Calculations on Fe1 Nb4 P1 (P4/nbm) with r²SCAN yield a mass density of 8.05 g/cc, an E_compound − E_competing phases of -10 meV per atom, a cohesive energy (E_coh) of 6.13 eV/atom and a density of states at the Fermi level of 0.64 per eV per atom.
With r²SCAN, we obtain for the (001) surface plane of Ba1 Ga1 N7 O2 Si5 (P1) (remark: may be polar) a specific surface energy of 2.34 J m-2.